Calculated properties

| Compound | Space group | System | Theory | Remark | Result |
|---|---|---|---|---|---|
| B20 NiSi(001) surface | P213, #198 | t_film = 9.0 Å | r²SCAN | doubtful: it includes the strain energy of another functional's geometry | surface energy 1.00 J/m2 |
| trigonal Ca2NH(10-10) surface | P-3m1, #164 | t_film = 6.0 Å | vdW-DF-C09 | - | electron affinity 0.75 eV |
| trigonal AlB2P3(11-20) surface | P3m1, #156 | t_film = 5.1 Å | PET-OMat-S (machine-learned potential) | - | surface energy 1.00 J/m2 |
| HfZrN2Cl2 | - | nanosheet | DFT-LDA | - | ionization energy 6.88 eV |